According to HSE06 + SOC, the interface of Si0.03125Ge0.96875 with Si0.25Ge0.75 (substrate: Si0.25Ge0.75(001)) has a conduction-band edge of the second layer above that of the first layer of -0.0373 eV, a valence-band edge of the first layer above that of the second layer of 0.223 eV, a calculated energy gap of the first layer of 0.739 eV and a calculated energy gap of the second layer of 0.925 eV.
According to HSE06 + SOC, the interface of GaSb with In0.4375Ga0.5625As0.5Sb0.5 (substrate: GaSb(110)) has a conduction-band edge of the second layer above that of the first layer of -0.573 eV, a valence-band edge of the first layer above that of the second layer of 0.232 eV, a calculated energy gap of the first layer of 0.593 eV and a calculated energy gap of the second layer of 0.252 eV.
According to r²SCAN+rVV10 with HSE06 band edges, α-BaCu2S2(001) on top of rhombohedral AlF3(0001) has a valence-band edge of the film above that of the substrate of 7.93 eV and a conduction-band edge of the film above that of the substrate of -0.787 eV.
At the r²SCAN level, amorphous GeO2 on GaN (remark: a learned potential made the glass) shows a gate insulator density ρ_ins of 3.56 g/cm³ and an optical dielectric constant of the insulator of 2.55.
According to r²SCAN+rVV10 with HSE06 band edges, the cubic NiAl(110)/orthorhombic LaAsTe(001) interface (remark: this method failed a lab check: a barrier's change between two metals on one substrate) has an electron Schottky barrier of 0.0735 eV and a hole Schottky barrier of 0.382 eV.
According to r²SCAN+rVV10, a SnSe2/BiOBr heterobilayer has an E_bind of 11.5 meV/Å^2, an interlayer spacing of 3.48 Å and an interface dipole barrier of 0.0536 eV.
At the r²SCAN+rVV10 level, tetragonal SnO(001) with a TiSi2(111) [Fddd] overlayer shows a shortest distance across the interface of 2.88 Å and a potential step due to the interface dipole of 0.607 eV.
According to HSE06 + SOC, the interface of InAs with In0.75Al0.0625Ga0.1875As (substrate: In0.75Al0.25As(001)) has a conduction-band edge of the second layer above that of the first layer of 0.112 eV, a valence-band edge of the first layer above that of the second layer of 0.0970 eV, a calculated energy gap of the first layer of 0.316 eV and a calculated energy gap of the second layer of 0.525 eV.